Computed values

crystal & space group & case & method & result \\
\hline
SnH$_{2}$F$_{2}$ & P2$_{1}$, monoclinic & 2D sheet, 2-layer & DFT-LDA & electron affinity (EA) 2.30 eV \\
NbMoSi & Pnma & (001) surface, 16.1 Å film & DFT (r2SCAN) & surface energy γ 2.54 J/m² \\